First-principles data

Q: What does r²SCAN give for an O atom (bonded to 3 In and 1 Ga; 3.48 Å from the defect) at interstitial H (charge -1; as H on metal; nearest metals In at 1.8 Å, In at 2.0 Å, Ga at 2.7 Å, In at 3.5 Å and In at 3.6 Å) in a-In-Ga-O (cation ratio In:Ga = 2:1) (remark: not checked against measurements; a learned potential made the glass; usually not the lowest form at this charge; includes a lasting rearrangement of the glass; without the cell's charged background, about 0.2 eV higher per unit of positive charge; with the core hole its sign may differ)?
A: The initial-state O 1s binding-energy shift (relative to its element's mean in the defect-free film) is -0.10 eV and the initial-state O 1s binding-energy shift (relative to the same atom without the defect) is -0.14 eV.

Q: What does r²SCAN give for an O atom (bonded to 3 Ga; 2.45 Å from the defect) at an O vacancy holding two H (charge +2; as one H on metal and a hydroxyl; the missing O was bonded to 1 In, 1 Ga and 2 Zn; nearest metals Zn at 1.9 Å, Zn at 2.0 Å, Ga at 2.2 Å, In at 2.4 Å and Ga at 3.5 Å) in non-crystalline In–Ga–Zn oxide with [In]:[Ga]:[Zn] = 1:4:1 (remark: not checked against measurements; a learned potential made the glass; the structure isn't a minimum in HSE06; without the cell's charged background, about 0.2 eV higher per unit of positive charge; with the core hole its sign may differ)?
A: The initial-state O 1s binding-energy shift (relative to its element's mean in the defect-free film) is 0.46 eV and the initial-state O 1s binding-energy shift (relative to the same atom without the defect) is 0.12 eV.